Ge7Si (No. 8) | Tersoff (force field) (remark: without LO-TO splitting) | ω_max(Γ) 423 cm⁻¹
CrTaSiC3 (No. 156) | LDA | magnetization M 0.3 μ_B/atom